HSE06 ΔSCF on r2SCAN geometries predicts that an O atom (neighbours Ga at 1.87 Å (which has 5 O), Ga at 2.06 Å (5 O), In at 2.24 Å (5 O), In at 2.51 Å (6 O)) in amorphous In-Ga oxide (In:Ga = 1:2) (defect-free, quenched sample 5) (remark: not checked against measurements; a learned potential made the glass) has a XPS chemical shift ΔEb of the O 1s level relative to its mean in the defect-free film of -0.26 eV. HSE06 ΔSCF on r2SCAN geometries predicts that the O atom (of those within 4 Å) whose 1s level changes most at interstitial H (charge -1) in amorphous form of InGaZnO4 (remark: not checked against measurements; a learned potential made the glass; without the cell's charged background, about 0.2 eV higher per unit of positive charge; some sites aren't minima in HSE06; some sites include a lasting rearrangement of the glass; most sites probably have a lower form) has an average O 1s BE shift for the 4 sites with 1 In and 2 Ga nearest neighbors (vs. the O mean in the defect-free film) of 0.30 eV and a mean O 1s core-level binding-energy shift over the 5 sites bonded to 1 In, 1 Ga and 1 Zn (relative to the O mean in the defect-free film) of -0.37 eV. r2SCAN ΔSCF predicts that an O atom (neighbours Ga at 1.86 Å (which has 4 O), In at 2.04 Å (5 O), In at 2.31 Å (5 O); 1.98 Å from the defect) at an O vacancy (charge +2; the missing O was bonded to 1 In and 2 Ga; nearest metals Ga at 2.2 Å, In at 2.2 Å, Ga at 2.8 Å, Zn at 3.0 Å and In at 3.1 Å) in amorphous InGaZnO_x (In/Ga/Zn molar ratio 2/3/1) (remark: not checked against measurements; a learned potential made the glass; without the cell's charged background, about 0.2 eV higher per unit of positive charge) has a XPS chemical shift ΔEb of the O 1s level relative to its mean in the defect-free film of 0.27 eV. HSE06 ΔSCF gives an O atom (bonded to 1 Ge at 1.84 Å and 2 Al at 1.85 to 1.92 Å; 1.8 Å from the defect's centre; 1.5 Å into the amorphous Al2O3 from the interface) at a Ge dangling bond (backed by three Ge) (charge +1; 0.3 Å into the Ge from the interface) in a stack of Al2O3 on Ge(001) (remark: atoms' shifts narrowly missed their lab check; one small model of the interface; includes a wider rearrangement of the stack) an EB − ⟨EB⟩ for O 1s (average taken inside the amorphous Al2O3 without the defect) of 0.17 eV. PBEsol ΔSCF on r2SCAN geometries gives a pair made of a substitutional Hf impurity at the Si site and O in an interstitial position in β-trisilicon tetranitride (charge 0, atom: O with 1 N at 1.49 Å and 1 Hf at 2.03 Å, part of the defect) (remark: such values missed their lab check) an O 1s core-level shift with respect to O_N in the +1 charge state of -2.49 eV. r2SCAN ΔSCF gives an O atom (of a hydroxyl; neighbours In at 2.11 Å (which has 6 O), Zn at 2.13 Å (5 O); H at 1.008 Å; 1.01 Å from the defect) at interstitial H (charge +1; as a hydroxyl; nearest metals In at 2.5 Å, In at 2.6 Å, Zn at 2.6 Å, In at 2.7 Å and Zn at 2.7 Å) in amorphous InGaZnO_x (In/Ga/Zn molar ratio 5/1/3) (remark: a learned potential made the glass; without the cell's charged background, about 0.2 eV higher per unit of positive charge) a XPS chemical shift ΔEb of the O 1s level relative to its mean in the defect-free film of 1.12 eV. r2SCAN ΔSCF on HSE06 geometries gives an O atom (bonded to 2 Si at 1.61 to 1.62 Å with an angle of 129°; 4.8 Å from the defect's centre; 6.1 Å into the amorphous SiO2 from the other interface) at interstitial H (charge -1; 5.2 Å into the amorphous SiO2 from the interface) in a stack of m-phase HfO2(001) on an amorphous SiO2 layer (remark: atoms' shifts narrowly missed their lab check; one small model of the interface) an O 1s BE shift vs. the same atom without the defect of -0.53 eV. LAK ΔSCF on r2SCAN geometries predicts that an O atom (of a hydroxyl; neighbours Ga at 1.91 Å (which has 4 O), In at 2.34 Å (6 O); H at 0.972 Å; 0.97 Å from the defect) at an O vacancy holding two H (charge +2; as one H on metal and a hydroxyl; the missing O was bonded to 2 In and 1 Ga; nearest metals In at 2.0 Å, In at 2.1 Å, Ga at 2.8 Å, Ga at 3.0 Å and Ga at 3.4 Å) in amorphous InGaZnO_x (In/Ga/Zn molar ratio 3/2/1) (remark: a learned potential made the glass; without the cell's charged background, about 0.2 eV higher per unit of positive charge) has a XPS chemical shift ΔEb of the O 1s level relative to its mean in the defect-free film of 2.15 eV. HSE06 ΔSCF gives an O atom (bonded to 2 Al at 1.82 to 1.91 Å, 1 In at 2.16 Å and 1 Zn at 2.18 Å; 2.5 Å from the defect's centre; 0.6 Å into the amorphous Al2O3 from the interface) at an O vacancy (charge +2; 0.4 Å into the amorphous Al2O3 from the interface) in a stack of amorphous Al2O3 on amorphous In3GaZn2O8 (remark: atoms' shifts narrowly missed their lab check; one small model of the interface; includes a wider rearrangement of the stack) an O 1s BE shift vs. the same atom without the defect of 0.50 eV. PBEsol ΔSCF on HSE06 geometries predicts that an O atom (bonded to 3 Al at 1.78 to 1.84 Å; 3.4 Å from the defect's centre; 4.6 Å into the amorphous Al2O3 from the other interface) at an O vacancy (charge +2; 5.2 Å into the amorphous Al2O3 from the interface) in a stack of a-ZrO2-coated a-Al2O3 (remark: atoms' shifts narrowly missed their lab check; one small model of the interface; includes a wider rearrangement of the stack) has an O 1s BE shift vs. the same atom without the defect of 1.64 eV, an initial-state contribution to the O 1s core-level shift relative to the same atom without the defect of 1.39 eV and a final-state relaxation contribution to the O 1s BE shift vs. the same atom with no defect of 0.25 eV. LAK ΔSCF on r2SCAN geometries predicts that an O atom (neighbours Ga at 1.85 Å (which has 4 O), In at 2.14 Å (5 O), In at 2.32 Å (6 O), In at 2.33 Å (6 O)) in In-Ga-O in the amorphous phase (In:Ga at. ratio 2:1) (non-defective cell, melt-quench realization 6) (remark: not checked against measurements; a learned potential made the glass) has a XPS chemical shift ΔEb of the O 1s level relative to its mean in the defect-free film of 0.16 eV. HSE06 ΔSCF on r2SCAN geometries predicts that an O atom (neighbours In at 2.11 Å (which has 5 O), In at 2.19 Å (6 O), In at 2.31 Å (6 O), In at 2.34 Å (6 O), In at 2.62 Å (6 O); 2.44 Å from the defect) at an O vacancy (charge +2; the missing O was bonded to 3 In; nearest metals In at 2.2 Å, In at 2.3 Å, In at 2.4 Å, In at 3.1 Å and In at 3.2 Å) in amorphous form of In2O3 (remark: not checked against measurements; a learned potential made the glass; without the cell's charged background, about 0.2 eV higher per unit of positive charge) has a XPS chemical shift ΔEb of the O 1s level relative to its mean in the defect-free film of 0.41 eV. HSE06 ΔSCF on r2SCAN+rVV10 geometries gives an O atom (in CHO2; bonded to C, and to Y of the surface) of reacted HCOOH (split into CHO2 (on Y) and H (on O)) on hydroxylated bixbyite Y2O3(111), with 3.1 bridging OH per nm² (coverage 0.52 per nm²) (remark: not checked against measurements; other products may be lower) an O 1s binding energy shift relative to O bonded to C in gas-phase HCOOH of -2.63 eV. LAK ΔSCF on r2SCAN geometries predicts that an O atom (of a hydroxyl; neighbours In at 2.18 Å (which has 4 O), In at 2.24 Å (6 O), Ga at 2.24 Å (5 O); H at 0.976 Å; 0.98 Å from the defect) at interstitial H (charge -1; as a hydroxyl; nearest metals In at 2.4 Å, Ga at 2.6 Å, In at 2.8 Å, Ga at 3.1 Å and Ga at 3.3 Å) in amorphous In-Ga oxide (In:Ga = 1:1) (remark: a learned potential made the glass; metals trap two of the electrons, and in HSE06 such forms are almost never as stable as charge +1; without the cell's charged background, about 0.2 eV higher per unit of positive charge) has a XPS chemical shift ΔEb of the O 1s level relative to its mean in the defect-free film of 1.44 eV. r2SCAN ΔSCF on HSE06 geometries predicts that an O atom (bonded to 3 Al at 1.75 to 1.92 Å; 2.6 Å from the defect's centre; 2.8 Å into the amorphous Al2O3 from the interface at the Ga face (0001) of GaN) at an O vacancy with added 2 F (charge 0; 0.7 Å into the amorphous Al2O3 from the interface at the Ga face (0001) of GaN) in a stack of Al2O3 on GaN(0001) (remark: atoms' shifts narrowly missed their lab check; one small model of the interface; the glass has partly ordered) has an EB − ⟨EB⟩ for O 1s (average taken inside the amorphous Al2O3 without the defect) of -0.03 eV. PBEsol ΔSCF on HSE06+D3(BJ) geometries gives an O atom (bonded to 4 Hf at 2.09 to 2.69 Å; 2.7 Å from the defect's centre; 3.4 Å into the amorphous HfO2 from the interface) at an O dangling bond (backed by one Hf) (charge -1; 2.0 Å into the amorphous HfO2 from the interface) in a stack of amorphous HfO2 film on a monolayer of WS2 (remark: atoms' shifts narrowly missed their lab check; one small model of the interface) an O 1s BE shift vs. the same atom without the defect of -0.22 eV, an initial-state contribution to the O 1s core-level shift relative to the same atom without the defect of -0.20 eV and a final-state relaxation contribution to the O 1s BE shift vs. the same atom with no defect of -0.02 eV. r2SCAN ΔSCF gives a pair made of a substitutional P impurity at the Si site and a Si monovacancy in zircon-type ZrSiO4 (charge -3, atom: O with 2 Zr at 1.91 to 1.99 Å, 1.8 Å from the defect) (remark: such values missed their lab check) a change in oxygen 1s binding energy from its perfect-crystal value of -2.99 eV, an O 1s initial-state CLS vs. defect-free bulk of -2.34 eV and a core-hole screening component of the oxygen 1s XPS chemical shift vs. the defect-free crystal of -0.65 eV. HSE06 ΔSCF gives an O atom (bonded to 2 Si at 1.62 to 1.66 Å with an angle of 136°; 5.9 Å from the defect's centre; 0.2 Å into the amorphous SiO2 from the interface) at interstitial H (charge -1; 0.3 Å into the Si from the interface) in a stack of Si(110) with an overlayer of SiO2 (remark: atoms' shifts narrowly missed their lab check; one small model of the interface) an EB − ⟨EB⟩ for O 1s (average taken inside the amorphous SiO2 without the defect) of -1.32 eV. r2SCAN ΔSCF on r2SCAN+rVV10 geometries gives an O atom (bonded to 3 Co of the surface; one of 2 alike) of the adsorbed product of the step O2 → O* + O* (O2 dissociates at its O-O bond) on bare Co(0001) surface (1.19 nm⁻² coverage) (remark: not checked against measurements; the product may have lower forms) an O 1s BE shift from O with 2 bonded H neighbors in H2O vapor (WF of the adsorbate-free surface added) of -5.80 eV, an initial-state O 1s binding energy shift (vs. O bound to 2 H in gaseous H2O, work function of the adsorbate-free surface added) of 0.61 eV and a final-state (FS) term of the O 1s CLS (ref. O bound to 2 H in H2O gas, adsorbate-free surface WF added) of -6.41 eV. LAK ΔSCF on r2SCAN geometries gives an O atom (neighbours Ga at 1.82 Å (which has 4 O), Ga at 1.95 Å (5 O), Ga at 1.96 Å (4 O); 3.38 Å from the defect) at an O vacancy holding one H (charge -1; as H on metal; the missing O was bonded to 2 Ga and 1 Zn; nearest metals Ga at 1.6 Å, Ga at 1.6 Å, Zn at 2.3 Å, Ga at 2.9 Å and Ga at 3.1 Å) in Ga-Zn-O in the amorphous phase (Ga:Zn at. ratio 5:1) (remark: not checked against measurements; a learned potential made the glass; metals trap two of the electrons; without the cell's charged background, about 0.2 eV higher per unit of positive charge) a XPS chemical shift ΔEb of the O 1s level relative to its mean in the defect-free film of -0.10 eV. PBEsol ΔSCF on HSE06 geometries predicts that an O atom (bonded to 3 In at 2.06 to 2.33 Å; 2.1 Å from the defect's centre; 2.5 Å into the amorphous InGaZn4O7 from the interface) at an O vacancy (charge +2; 1.4 Å into the amorphous InGaZn4O7 from the interface) in a stack of a-Al2O3-coated a-InGaZn4O7 (remark: atoms' shifts narrowly missed their lab check; one small model of the interface) has an EB − ⟨EB⟩ for O 1s (average taken inside the amorphous InGaZn4O7 without the defect) of 0.15 eV, an O 1s core-level shift in the initial-state approximation, relative to the average for atoms inside the amorphous InGaZn4O7 in the absence of the defect of 0.36 eV and an O 1s final-state shift, referenced to the mean peak position in the interior of the pristine amorphous InGaZn4O7 of -0.21 eV. r2SCAN ΔSCF on r2SCAN+rVV10 geometries predicts that an O atom (in C8H10O2Ru; bonded to C, and to W of the surface) of the adsorbed product of the step Ru(dmbd)(CO)3 → Ru(dmbd)(CO)2* + CO* (dmbd = 2,3-dimethylbutadiene) on bare W(110) surface (0.88 nm⁻² coverage) (remark: not checked against measurements; the product may have lower forms) has a ΔEB(O 1s) with Φ of the adsorbate-free surface added, referenced to the O site bonded to C in gaseous Ru(2,3-dimethylbutadiene)(CO)3 of -3.59 eV, an initial-state part of the O 1s shift (relative to O bonded to C in gaseous Ru(dmbd)(CO)3, after adding the adsorbate-free surface's work function) of -0.45 eV and a final-state (screening) part of the O 1s shift (relative to O bonded to C in gaseous Ru(dmbd)(CO)3, after adding the adsorbate-free surface's work function) of -3.14 eV. HSE06 ΔSCF on HSE06+D3(BJ) geometries predicts that an O atom (bonded to 3 Hf at 2.04 to 2.16 Å; 3.1 Å from the defect's centre; 6.1 Å into the amorphous HfO2 from the other interface) at an O vacancy (charge 0; 6.4 Å into the amorphous HfO2 from the interface) in a stack of amorphous HfO2 film on a monolayer of WSe2 (remark: atoms' shifts narrowly missed their lab check; one small model of the interface) has an O 1s BE shift vs. the same atom without the defect of -0.06 eV. HSE06 ΔSCF on r2SCAN geometries gives a pair made of a substitutional Al impurity at the Zr site and a substitutional W impurity at the Hf site in hafnium zirconate in No. 7 (polar orthorhombic phase, Hf and Zr in alternate (001) planes, charge +1, atom: O with 1 W at 1.88 Å, 1 Zr at 2.11 Å and 1 Hf at 2.24 Å, 1.9 Å from the defect) (remark: such values missed their lab check) an O 1s binding energy shift with respect to the corresponding site in the pristine bulk of 0.44 eV and an O 1s binding energy minus its site-averaged value in the defect-free lattice of 0.67 eV. r2SCAN ΔSCF on r2SCAN+rVV10 geometries predicts that an O atom (in C4H12NO3Si; bonded to O and C) of the adsorbed product of the step O-SiMe2(NMe2)* + O3 → O-SiMe(NMe2)(OOOMe)* (earlier: SiMe2(NMe2)2 binds at O-H and loses NMe2 as HNMe2) on α-cristobalite SiO2(101) with 4.9 single silanols per nm² (coverage 0.61 per nm²) (remark: not checked against measurements; the product may have lower forms; less sure, as electrons probably drifted into a level that the hole pulls down) has an O 1s binding energy minus that of O bonded to O in gaseous O3 of -2.31 eV and a screening contribution to the O 1s binding energy shift vs. O bonded to O in gaseous O3 of -1.42 eV. PBEsol ΔSCF on r2SCAN+rVV10 geometries predicts that an O atom (bonded to H and C, and to Ti of the surface) of intact adsorbed BuOH on hydroxylated anatase TiO2(001), with 4.7 terminal OH per nm² (coverage 0.78 per nm²) (remark: not checked against measurements; the real surface's full reconstruction is left out) has a core-level O 1s binding-energy shift (relative to O bonded to H and C in gaseous BuOH) of 0.33 eV. r2SCAN ΔSCF on HSE06 geometries predicts that an O atom (bonded to 1 B at 1.33 Å and 1 Si at 1.66 Å with an angle of 136°; bonded to the added B; 0.2 Å into the Si0.75Ge0.25 from the Si0.75Ge0.25/SiO2 interface at the channel's lower face) at a Si dangling bond (backed by two Ge and one O) with B in place of the Si (charge 0; 0.9 Å into the Si0.75Ge0.25 from the Si0.75Ge0.25/SiO2 interface at the channel's lower face) in a stack of HfO2/SiO2/strained-Si0.75Ge0.25(001) stack (Si in-plane lattice parameter) (remark: atoms' shifts narrowly missed their lab check; one small model of the interface; the alloy is an ordered stand-in; includes this model's interface dipole) has a ΔBE of O 1s (reference: mean line inside the a-SiO2 on top of the channel, defect absent) of -0.65 eV. LAK ΔSCF on r2SCAN geometries predicts that an O atom (of a hydroxyl; neighbours Zn at 2.01 Å (which has 4 O), In at 2.24 Å (4 O); H at 0.980 Å; 0.98 Å from the defect) at interstitial H (charge -1; as a hydroxyl; nearest metals Zn at 2.5 Å, Zn at 2.6 Å, In at 2.7 Å, In at 2.8 Å and In at 3.1 Å) in amorphous InGaZnO_x (In/Ga/Zn molar ratio 1/3/6) (remark: a learned potential made the glass; metals trap two of the electrons, and in HSE06 such forms are almost never as stable as charge +1; without the cell's charged background, about 0.2 eV higher per unit of positive charge) has a XPS chemical shift ΔEb of the O 1s level relative to its mean in the defect-free film of 0.38 eV. PBEsol ΔSCF on r2SCAN+rVV10 geometries gives an O atom (bonded to Mo; accepting an H bond from O; one of 2 alike) of intact adsorbed MoO2Cl2 on Ge(100)-(2×1), with one OH and one H on each dimer, and every OH on the same side of the row (coverage 0.78 per nm²) (remark: not checked against measurements; less sure, as electrons probably drifted into a level that the hole pulls down) an O 1s binding energy shift relative to O bonded to Mo in gas-phase MoO2Cl2 of -2.64 eV. LAK ΔSCF on r2SCAN geometries predicts that an O atom (neighbours Ga at 1.85 Å (which has 4 O), Zn at 1.97 Å (4 O), Zn at 2.10 Å (4 O), In at 2.24 Å (6 O); 3.59 Å from the defect) at an O vacancy (charge 0; the missing O was bonded to 2 In and 2 Zn; nearest metals In at 1.8 Å, In at 1.9 Å, Zn at 2.0 Å, Zn at 2.6 Å and Ga at 3.7 Å) in amorphous InGaZnO_x (In/Ga/Zn molar ratio 5/1/6) (remark: not checked against measurements; a learned potential made the glass) has a XPS chemical shift ΔEb of the O 1s level relative to its mean in the defect-free film of 0.76 eV. HSE06 ΔSCF on r2SCAN geometries predicts that an O atom (of a hydroxyl; neighbours Zn at 1.98 Å (which has 4 O), In at 2.24 Å (6 O), In at 2.39 Å (6 O); H at 0.968 Å; 0.97 Å from the defect) at interstitial H (charge -1; as a hydroxyl; nearest metals Zn at 2.4 Å, In at 2.6 Å, In at 2.7 Å, Ga at 2.9 Å and Zn at 2.9 Å) in amorphous InGaZnO_x (In/Ga/Zn molar ratio 1/1/2) (remark: a learned potential made the glass; it may ionize in a larger cell; metals trap two of the electrons, and in HSE06 such forms are almost never as stable as charge +1; includes a lasting rearrangement of the glass; without the cell's charged background, about 0.2 eV higher per unit of positive charge) has a XPS chemical shift ΔEb of the O 1s level relative to its mean in the defect-free film of 1.53 eV. PBEsol ΔSCF on r2SCAN geometries gives a pair made of a substitutional Be impurity at the Ga site and an O monovacancy in beta-gallium sesquioxide in No. 12 (charge +1, on the O site with 3 Ga at 1.84 to 1.94 Å and the Ga site with 4 O at 1.84 to 1.87 Å, atom: O with 1 Be at 1.58 Å and 3 Ga at 2.05 to 2.06 Å, 1.6 Å from the defect) (remark: such values missed their lab check) an O 1s binding energy shift with respect to the corresponding site in the pristine bulk of 0.00 eV and an O 1s binding energy minus its site-averaged value in the defect-free lattice of 0.11 eV.